Calculated properties

Within PBEsol, HgZn2S3 (R3m) (remark: doubtful) is found to have a low-frequency dielectric constant of 12.4. orthorhombic CdF2 (Pnma, #62) was studied in PBEsol, where its low-frequency dielectric constant equals 12.5. In the lab, CdF2 (fluorite, Fm-3m) shows a static permittivity of 8.49 (298 K). Within r²SCAN+D4, tetragonal AlLiSe2 (I-42d, #122) is found to have a low-frequency dielectric constant of 6.9. Within PBEsol, orthorhombic CdBaF4 (Cmc21, #36) (on the lattice of BaMgF4) is found to have a low-frequency dielectric constant of 8.5.